Simulation summary

When SrMg6Ga2 in P4/mmm is calculated with rev-vdW-DF2, the density of states within about 0.4 eV of the Fermi level is 0.394 states/eV per atom. When an As substitutional on Sn (As_{Sn}) in Zr₆IrSn₂ in No. 189 (1 in 6) is calculated with r2SCAN+SOC, the density of states within about 0.4 eV of the Fermi level is 0.891 states/eV per atom. We ran GAM on Ti4CrPd3 in P4/mmm (remark: doubtful: it includes the strain energy of another functional's geometry) and found that its energy of formation is -0.23 eV/atom. When the (100) facet of Cs₂VF₄ in No. 139 (4.2 Å film) is calculated with PBEsol (remark: not the ground state), the calculated band gap is 0.00 eV. We ran SevenNet-l3i5 (machine-learned potential) on the (010) surface of Zr2S3 in C2/m (5.4 Å film) and found that its surface energy is 0.55 J/m2. When the (100) facet of ScFeSi in No. 129 (5.8 Å film) is calculated with HSE12s (remark: doubtful: it includes the strain energy of another functional's geometry), the surface energy is 2.28 J/m2. When a Sb substitutional on Zr (Sb_{Zr}) in CdI2-type ZrTe₂ (1 in 9) is calculated with r2SCAN+rVV10 (remark: doubtful: it includes the strain energy of another functional's geometry), the substitution energy is 3.26 eV. We ran PBEsol on ordered In₀.₈Al₀.₂As in No. 82 and found that its calculated gap between filled and empty levels is 0.068 eV. We ran optB86b-vdW on NiBiSe in No. 198 and found that its density of states within about 0.4 eV of the Fermi level is 0.502 states/eV per atom. When the neutral Ge vacancy (V_{Ge}) in Ti₂Ta₂GeSi in No. 99 (24-atom cell) is calculated with PBEsol+DMFT, the largest lasting moment of a d shell in the paramagnet is 0.258 μB and the largest instantaneous moment of a d shell is 1.662 μB. We ran MS-PBEl on the neutral P vacancy (V_{P}) in Zr₄GeP₂ in No. 11 (28-atom cell) and found that its density of states within about 0.4 eV of the Fermi level is 0.537 states/eV per atom. When a neutral S-on-Te antisite (S_{Te}) (next to 3 Hf) in HfSnS₃Te in No. 8 (24-atom cell, from the pure elements) is calculated with HSE06+D3(BJ) (remark: doubtful: it includes the strain energy of another functional's geometry), the defect formation energy is -1.16 eV. When an As substitutional on Sb (As_{Sb}) in Cu₃SbSe₄ in No. 121 (1 in 4) is calculated with r²SCAN, the density of states within about 0.4 eV of the Fermi level is 0.343 states/eV per atom. When a N substitutional on O (N_{O}) in CsRbSn₂O₃ in No. 166 (1 in 12) is calculated with PBEsol (remark: doubtful), the net spin moment of the cell is 0.481 μB and the largest spin moment on one atom is 0.172 μB. We ran PBEsol on a neutral Ga-on-As antisite (site 4 of 6) in In6GaPAs6 in Imm2 (28-atom cell, from the pure elements) and found that its defect formation energy is 1.72 eV. When a 2D sheet of NbGeTe₄ is calculated with HISS, the density of states within about 0.4 eV of the Fermi level is 0.303 states/eV per atom. We ran BEEF-vdW on a Sn substitutional on As (Sn_{As}) (8-fold site) in Sr₂Ag₄SbAs₃ in No. 21 (1 in 9) and found that its density of states within about 0.4 eV of the Fermi level is 0.270 states/eV per atom. When a Pb substitutional on Ge (Pb_{Ge}) in inverse Heusler Mn₂CoGe (1 in 8) is calculated with PBEsol+DMFT, the largest lasting moment of a d shell in the paramagnet is 2.902 μB and the largest instantaneous moment of a d shell is 3.196 μB. We ran r²SCAN on a Zn substitutional on Cd (Zn_{Cd}) in Cu₂CdSiS₂Se₂ in No. 5 (1 in 4) and found that its substitution energy is -0.05 eV. We ran PBEsol on Si substituting for As in In6N2P3As in Cm (1 in 4) and found that its substitution energy is 1.53 eV. We ran PBEsol on the (110) surface of MgAl2GeO6 in C2/c (12.5 Å film) and found that its electron affinity is 4.46 eV. We ran MS-PBEl on HfZr5Au2N2 in I4/mmm and found that its density of states within about 0.4 eV of the Fermi level is 0.623 states/eV per atom. When the neutral Te vacancy (V_{Te}) in MoSeTe in No. 186 (24-atom cell, from the pure elements) is calculated with MACE-MPA-0 (machine-learned potential) (remark: doubtful: it includes the strain energy of another functional's geometry), the defect formation energy is 1.91 eV. When the neutral O vacancy (V_{O}) (site 2 of 2) in Zr₂O in No. 162 (27-atom cell) is calculated with PBEsol (remark: doubtful: the average over energy may be far from the value at the Fermi level itself, and can even change the other way), the density of states within about 0.4 eV of the Fermi level is 0.551 states/eV per atom.